Q: What does r²SCAN give for Dy2GaRu2Si3 (space group Amm2) (remark: 4f moments left out)?
A: The magnetization M is 0.0 Bohr magnetons per atom.

Q: What does r²SCAN give for B4V3 (space group Immm)?
A: The magnetization M is 0.0 Bohr magnetons per atom.